DFT results

Formula  Space group  Functional  MLIP-predicted c-axis CTE at room temperature [10⁻⁶/K]
Y3Cu3Sb4  I-43d  a learned potential, quasi-harmonic to first order, on a structure that the potential relaxed and DFT didn't  12.7